Simulation summary

crystal & case & method & remark & result \\
\hline
wurtzite CoO(0001) with 5.7 bridging OH per nm² (a model of cobalt's native oxide) & reaction C6H11O* + H2O → C6H12O + OH* at a full inhibitor layer of 3-hexyne (bound by hexyne + H* → C6H11*; 2.8 per nm²), 1.40 nm² cell, gas at 10 Pa & transition-state theory on rev-vdW-DF2//r2SCAN+rVV10 & r2SCAN+rVV10 missed its lab check on layers' densities and losses; a higher saddle may lie on the way; the top comes before the co-reactant splits; this method nearly closes the oxide's gap & log10(k_−1/s⁻¹) for the reverse step at 250 °C 8.4; lg of the reactive collision probability at the surface at 250 °C -10.5 \\
amorphous MoO3 with 4.1 OH/nm² (model of the native oxide on Mo) & reaction C4H10O3P* + H2O → BuPO3H2 + OH* at a full inhibitor layer of butylphosphonic acid (bound by BuPO3H2 + OH* → PC4H10O3* + H2O; 3.4 per nm²), 1.46 nm² supercell & ωB97M-V//r2SCAN+rVV10 & r2SCAN+rVV10 missed its lab check on layers' densities and losses; one patch of a glass that a learned potential made & overall energy change of reaction from isolated reactants to isolated products 1.14 eV \\
clean (001) surface of C54-type TiSi2 & methoxo(methyl)bis(methylcyclopentadienyl)hafnium adsorbed, 1.57 nm² supercell, gas pressure 10 Pa & transition-state theory on optB88-vdW//r2SCAN+rVV10 & not checked against measurements; a lower, reacted state exists; the slab has a lower form & log10 θ_mol,eq (fractional, non-reactive) at 250 °C -0.9 \\
bare Cu(111) & reaction C5H9O2* → C5H9O* + O* at a full inhibitor layer of pivalic acid (bound by tBuCOOH → C5H9O2* + ½ H2; 3.4 per nm²), 1.48 nm² cell & r2SCAN+rVV10 & - & C–O separation at the saddle point for the bond that breaks 1.96 Å; lower limit of the transition-state imaginary frequency 295 cm⁻¹ \\